DFT results

Mo(110), with half a layer of O in threefold hollows (2×1), bis(ethylcyclopentadienyl)ruthenium adsorbed on a full inhibitor layer of aniline (bound by aniline → C6H6N* + ½ H2; 3.9 per nm²), 1.82 nm² cell by r²SCAN+rVV10 → shortest Ru–H distance between the molecule and an inhibitor (Ru in the molecule, H in the inhibitor) 3.13 angstrom, height of the precursor Ru atom above the topmost heavy atom of the undisturbed layer 2.6 angstrom, Bader charge of the adsorbate 0.00 e